SiN(C(CH3)(NCH3))(CH3) adsorbed on Ni(111) by r²SCAN+rVV10//rev-vdW-DF2 (remark: the same calculation in rev-vdW-DF2 missed its lab check) -> formation energy relative to CH4(g), NH3(g), SiH4(g) and H2(g) 2.79 eV
Al at N's lattice site in an m-ZrO2(010) stack between TiN(001) electrodes, 2.4 Å from the electrode's outer plane at interface 1, at a site bonded to 5 Ti, 9.2×10¹³ per cm² by LAK (remark: one site in one model; the defect moves or rebonds away from this site; includes another atom's leaving its site; includes a wider rearrangement of the stack; the oxide holds a little charge at the Fermi level; only its sign was checked against measurements) -> ΔSBH for electrons (positive = increase in effective work function) -0.10 eV
the gas-phase ion-pair formation e⁻ + TiMeCl → TiCl⁺ + CH3⁻ + e⁻ by r²SCAN-D4//ωB97X-D3(BJ) (remark: not checked against measurements) -> thermodynamic energy threshold E_thr at 0 K 9.87 eV
a-SiO2 surface at a coverage of 4.1 OH/nm², band of the Hf-N stretch of N bonded to two C and Hf (mixed with the skeletal bend at N bonded to two C and Hf; rock of CH3 bonded to N; the 3rd highest in wavenumber of 3 such; one mode per cell) at the reacting site after the step O-H* + Hf(NEtMe)4 → O-Hf(NEtMe)3* + HNEtMe, 1.5 nm² cell by rev-vdW-DF2 (remark: one small patch, and a learned potential made the glass; the product may have lower forms) -> bond length averaged over the stretching bonds 2.117 Å
shorted capacitor of polar (Pca21) Hf0.5Zr0.5O2 (001) on W(110) and under Mo(110), 8 cation planes thick, ordered alloy, bcc W and bcc Mo strained to fit the film, abrupt single-domain model, polarization counted from cubic fluorite by r²SCAN+rVV10 (remark: not checked against measurements; sensitive to the k-mesh) -> difference in electron barrier height averaged over both contacts (upward minus downward polarisation) -0.29 eV
Hf(NH)F adsorbed on the Hf/N termination of HfN(100) by RPBE//rev-vdW-DF2 (remark: the same calculation in rev-vdW-DF2 missed its lab check) -> formation energy referenced to solid Hf and gas-phase HF, NH3 and H2 -2.46 eV
reaction of adsorbed cyclo[CCHCHCH(O)CHCH] with adsorbed O to adsorbed cyclo[CCCHCH(O)CHCH] and OH on Ru(10-15) by harmonic transition-state theory on optB88-vdW//rev-vdW-DF2 (remark: the same calculation in rev-vdW-DF2 missed its lab check on barriers) -> log₁₀(k1/s⁻¹), forward step, per site with θ = 1 for each adsorbed reactant, T = 200 °C -2.8, log₁₀(k1/s⁻¹), forward step, per site with θ = 1 for each adsorbed reactant, T = 300 °C 0.1, log₁₀(k1/s⁻¹), forward step, per site with θ = 1 for each adsorbed reactant, T = 400 °C 2.1, log₁₀(k_−1/s⁻¹), reverse step, per site with θ = 1 for each reacting adsorbate, T = 300 °C 2.8
perovskite (SrTiO3)_4 containing 1 substitutional Ba at Sr positions, (111) film clamped to the lattice of SrRuO3, space group Pm, pseudocubic axes a ≤ b ≤ c, single domain at 0 K and fixed strain by GGA-PBEsol (remark: the same calculation in r2SCAN+rVV10 missed its lab check; functionals disagree over twofold along one direction; functionals disagree on how polar it is; for one orientation of the dopants; the cell is polar, so this may be a frozen ferroelectric's response; omits the quantum motion that keeps real SrTiO3 non-polar) -> average static permittivity ⟨εs⟩ 187, static dielectric constant εs normal to the film plane 117, total (electronic + ionic) dielectric constant along a 226, static relative permittivity along the b axis 167, zero-frequency relative permittivity for E ∥ c 167
Σ41 (910)[001] symmetric tilt grain boundary in fcc Al by GGA-PBEsol (remark: not checked against measurements; the work of separation may be too high; may not be converged; may depend on the cell's size) -> work of separation per unit area 1.81 J m⁻²
the gas-phase reaction Ni(tmeda)Cl2 → Ni(tmeda)Cl + Cl, tmeda: tetramethylethylenediamine by a collision-limit estimate on r²SCAN-D4//PBE0-D3(BJ) with Lindemann falloff (remark: not checked against measurements) -> decadic logarithm of the maximum rate coefficient in s⁻¹ at 300 °C in 100 Pa of N2 -16.6
a bilayer of α-In2Se3-type Ga2Se3 (fourfold side down) on α-In2Se3-type Ga2Se3 (fourfold side up) in AcBbA CbBaC stacking, sites lettered from the bottom, anions in capitals by optB86b-vdW (remark: not checked against measurements) -> wavenumber of the rigid-layer shear mode 13.2 1/cm, interlayer breathing frequency ωLB in the rigid-layer model 21.9 1/cm
OSG (SiCOH) with a Si-CH2-Si to Si-O-Si ratio of 1:3 (Si32C16O48H32 cell), one N2 molecule, at one cell's lowest site, centred 2.8 Å from the nearest atom of the undisturbed glass, closest contact N to H 2.88 Å by rev-vdW-DF2 on r²SCAN+rVV10 geometries (remark: not checked against measurements; the glass is a bond-switching model) -> solution energy (relative to the free gas, negative if bound) -0.24 eV